crystal  symmetry  method  result  experimental value
NaAsTe2  R-3m  r2SCAN+rVV10 with independent particles and G0W0's gap  electronic contribution to the relative permittivity at the independent-particle level 17.90; polarization-dependent absorption edge shift 0.10 eV  -
Zn₄N₂Te  I4̄  r2SCAN  net spin moment 0.00 μ_B/atom  -
magnesium iron oxide (MgFeO₃)  R3  r2SCAN+U  formation energy -1.98 eV atom⁻¹  -
lithium platinum silicide (Li₄Pt₃Si)  R32  r2SCAN+rVV10  maximum directional plasma frequency ω_p,max 3.11 eV; ħω_p,max − ħω_p,min 0.00 eV  -
cubic ZrOS  -  HSE06  calculated smallest direct gap 4.24 eV  -
rubidium nitride (RbN₃)  Cmcm  an optimally tuned hybrid (PBE-based)  optimally tuned short-range exact-exchange fraction 42.4 %; WF spread Ω for the orbital used to tune the hybrid 2.50 Å²  -
B1 ThC  -  r2SCAN  resistivity ρ at 300 K 54.0 μΩ·cm  resistivity = 25 μΩ cm (NaCl type, 298 K)
LiCuCN₂  Cmme  r2SCAN  net spin moment 0.00 μ_B/atom  -